formula & symmetry & method & result & measured \\
\hline
K2CN2 & C2/m & r2SCAN+rVV10 & density 2.24 g/cm³; energy above competing phases -167 meV/atom; cohesive energy 4.46 eV/atom & - \\
NiCo$_{3}$ & #221 & r2SCAN+rVV10 & density 9.23 g/cm³; energy above competing phases 15 meV/atom; cohesive energy 4.98 eV/atom; states at Fermi level 0.73 per eV per atom & - \\
TiSbTe & #71 & r2SCAN+rVV10 & density 7.16 g/cm³; cohesive energy 4.02 eV/atom; states at Fermi level 0.146 per eV per atom & - \\
ZnNa$_{2}$Ge & #63 & r2SCAN & density 3.35 g/cm³; energy above competing phases -44 meV/atom; cohesive energy 2.08 eV/atom; states at Fermi level 0.06 per eV per atom & - \\
TaCoTe$_{2}$ & #14 & r2SCAN+rVV10 & density 9.01 g/cm³; energy above competing phases 83 meV/atom; cohesive energy 4.89 eV/atom; states at Fermi level 0.22 per eV per atom & - \\
CrB-type tantalum monoboride & - & PBEsol & density 14.34 g/cm³; states at Fermi level 0.22 per eV per atom & density = 14 g/cm³ (ceramic, listed as bulk density) \\
HfFeSb & Pnma & r2SCAN & density 10.90 g/cm³; energy above competing phases 117 meV/atom; cohesive energy 4.82 eV/atom; states at Fermi level 0.22 per eV per atom & - \\
InNi$_{5}$ & #191 & r2SCAN & density 8.94 g/cm³; energy above competing phases 138 meV/atom; cohesive energy 4.21 eV/atom; states at Fermi level 0.88 per eV per atom & - \\
YLu$_{3}$ & #194 & r2SCAN & density 8.38 g/cm³; energy above competing phases 8 meV/atom; cohesive energy 4.27 eV/atom; states at Fermi level 0.83 per eV per atom & - \\
HfMnAl & Imma & r2SCAN & density 8.64 g/cm³; energy above competing phases 1 meV/atom; cohesive energy 4.78 eV/atom; states at Fermi level 0.72 per eV per atom & - \\
ScAs$_{3}$Te$_{6}$ & #11 & r2SCAN+rVV10 & density 5.95 g/cm³; energy above competing phases 60 meV/atom; cohesive energy 3.15 eV/atom & - \\
Co4Al & I4/m & r2SCAN & density 7.69 g/cm³; energy above competing phases 91 meV/atom; cohesive energy 4.62 eV/atom; states at Fermi level 0.63 per eV per atom & - \\
La$_{4}$Ge$_{2}$Bi & #122 & r2SCAN & density 6.88 g/cm³; energy above competing phases 17 meV/atom; cohesive energy 4.69 eV/atom; states at Fermi level 0.67 per eV per atom & - \\
Zr$_{3}$Y$_{4}$O$_{12}$ & #2 & r2SCAN & density 5.41 g/cm³; energy above competing phases -13 meV/atom; cohesive energy 7.40 eV/atom & - \\
Zn$_{4}$O$_{3}$S & #121 & r2SCAN & density 5.27 g/cm³; energy above competing phases 67 meV/atom; cohesive energy 3.55 eV/atom & - \\
V$_{3}$SnO$_{9}$ & #9 & r2SCAN+U & density 3.28 g/cm³; energy above competing phases 38 meV/atom & - \\